crystal	symmetry	system	theory	energy in PBE above the mixture of its competing phases [meV per atom]
Sc3Pt3AlSi2	P-62m	compare: mixture	PBE against the same mixture	14